DFT results

With DFT (PBEsol), we obtain for the (10-11) surface of Ta2NbIn2Se6 (space group R32, #155) (10.1 Å thin film) a work function φ of 4.18 eV.